Calculated properties

crystal  space group  theory  result
Ga<sub>2</sub>NiCa<sub>3</sub>  Pnma  r2SCAN  electrons per atom (filled shells, Ni 3d) 9.0; band centre from the Fermi level (filled shells, Ni 3d) -1.76 eV; electrons per atom (filled shells, Ga 4s) 1.6; band centre from the Fermi level (filled shells, Ga 4s) -6.10 eV; electrons per atom (filled shells, Ga 4p) 3.1; band centre from the Fermi level (filled shells, Ga 4p) -1.59 eV
ZnPt<sub>2</sub>Rh  P4/mmm  r2SCAN  electrons per atom (filled shells, Rh 4d) 8.2; band centre from the Fermi level (filled shells, Rh 4d) -2.74 eV; electrons per atom (filled shells, Pt 5d) 9.1; band centre from the Fermi level (filled shells, Pt 5d) -3.47 eV; electrons per atom (filled shells, Zn 3d) 10; band centre from the Fermi level (filled shells, Zn 3d) -7.38 eV